First-principles data

TiNbBi2 [P4mm] by r2SCAN -> electrical resistivity of a square nanowire 8 nm wide at room temperature (r2SCAN) 24.8 μΩ cm
CaTaN2 [R-3m] by r2SCAN -> electrical resistivity of a square nanowire 8 nm wide at room temperature (r2SCAN) 63.7 μΩ cm
SrCuZnAl3 [P-6m2, no. 187] by r2SCAN -> electrical resistivity of a square nanowire 8 nm wide at room temperature (r2SCAN) 23.9 μΩ cm
Zr4BeSiB6 [Pmm2] by r2SCAN -> electrical resistivity of a square nanowire 8 nm wide at room temperature (r2SCAN) 32.8 μΩ cm
Sc2Hf2InGaN2 [P3m1, no. 156] by r2SCAN -> electrical resistivity of a square nanowire 8 nm wide at room temperature (r2SCAN) 20.5 μΩ cm
Ti4SnC3 [P6_3/mmc, no. 194] by r2SCAN -> electrical resistivity of a square nanowire 8 nm wide at room temperature (r2SCAN) 35.6 μΩ cm
HfTaC2 [R-3m, no. 166] by r2SCAN -> electrical resistivity of a square nanowire 8 nm wide at room temperature (r2SCAN) 29.8 μΩ cm
Ti5Si3C [P6_3/mcm, no. 193] by r2SCAN -> electrical resistivity of a square nanowire 8 nm wide at room temperature (r2SCAN) 44.9 μΩ cm
AcPdGe3 [I4mm, no. 107] by r2SCAN -> electrical resistivity of a square nanowire 8 nm wide at room temperature (r2SCAN) 25.4 μΩ cm
Sc4O5 [I4/m, no. 87] by r2SCAN -> electrical resistivity of a square nanowire 8 nm wide at room temperature (r2SCAN) 30.1 μΩ cm
ScNbB4 [Immm] by r2SCAN -> electrical resistivity of a square nanowire 8 nm wide at room temperature (r2SCAN) 30.0 μΩ cm
Th2NiC2 [I4/mmm, no. 139] by r2SCAN -> electrical resistivity of a square nanowire 8 nm wide at room temperature (r2SCAN) 50.5 μΩ cm
Ti4GeB4N [P6_3/mmc, no. 194] by r2SCAN -> electrical resistivity of a square nanowire 8 nm wide at room temperature (r2SCAN) 80.5 μΩ cm
Ta3MoTc3 [Cmmm, no. 65] by r2SCAN -> electrical resistivity of a square nanowire 8 nm wide at room temperature (r2SCAN) 19.0 μΩ cm
CsPt10As3 [Amm2, no. 38] by r2SCAN -> electrical resistivity of a square nanowire 8 nm wide at room temperature (r2SCAN) 45.8 μΩ cm
SmNiB3C [I-42m, no. 121] by r2SCAN -> electrical resistivity of a square nanowire 8 nm wide at room temperature (r2SCAN) 53.9 μΩ cm
KBaAu4 [P6/mmm, no. 191] by r2SCAN -> electrical resistivity of a square nanowire 8 nm wide at room temperature (r2SCAN) 31.8 μΩ cm
LaCu2Al3 [P6/mmm, no. 191] by r2SCAN -> electrical resistivity of a square nanowire 8 nm wide at room temperature (r2SCAN) 31.7 μΩ cm
CrV3N4 [P-6m2, no. 187] by r2SCAN -> electrical resistivity of a square nanowire 8 nm wide at room temperature (r2SCAN) 14.7 μΩ cm
Dy2Pd2Pb [P4/mbm] by r2SCAN -> electrical resistivity of a square nanowire 8 nm wide at room temperature (r2SCAN) 24.6 μΩ cm
Dy2MgGe2 [P4/mbm, no. 127] by r2SCAN -> electrical resistivity of a square nanowire 8 nm wide at room temperature (r2SCAN) 42.3 μΩ cm
Ca12N [P-3m1, no. 164] by r2SCAN -> electrical resistivity of a square nanowire 8 nm wide at room temperature (r2SCAN) 30.0 μΩ cm, phonon-limited resistivity–density product at room temperature 40.0 μΩ cm g/cm³
Y4ZrIr2 [C2/c, no. 15] by r2SCAN -> electrical resistivity of a square nanowire 8 nm wide at room temperature (r2SCAN) 196.0 μΩ cm
HfNbBi2 [P4mm, no. 99] by r2SCAN -> electrical resistivity of a square nanowire 8 nm wide at room temperature (r2SCAN) 26.8 μΩ cm
MgCdIn2 [P4/mmm, no. 123] by r2SCAN -> electrical resistivity of a square nanowire 8 nm wide at room temperature (r2SCAN) 17.4 μΩ cm
Sc2PS [P4/mmm, no. 123] by r2SCAN -> electrical resistivity of a square nanowire 8 nm wide at room temperature (r2SCAN) 25.3 μΩ cm
Hf3BeB4C [P-6m2] by r2SCAN -> electrical resistivity of a square nanowire 8 nm wide at room temperature (r2SCAN) 29.4 μΩ cm
Ti7Cd3C4 [R-3m, no. 166] by r2SCAN -> electrical resistivity of a square nanowire 8 nm wide at room temperature (r2SCAN) 24.9 μΩ cm
Ni3BeSi4 [R-3m, no. 166] by r2SCAN -> electrical resistivity of a square nanowire 8 nm wide at room temperature (r2SCAN) 25.4 μΩ cm
VOs3B8 [P6_3/mmc, no. 194] by r2SCAN -> electrical resistivity of a square nanowire 8 nm wide at room temperature (r2SCAN) 10.0 μΩ cm
SmNiH4 [Cmcm, no. 63] by r2SCAN -> electrical resistivity of a square nanowire 8 nm wide at room temperature (r2SCAN) 52.8 μΩ cm
NaPbPt6O8 [Pm-3, no. 200] by r2SCAN -> electrical resistivity of a square nanowire 8 nm wide at room temperature (r2SCAN) 26.2 μΩ cm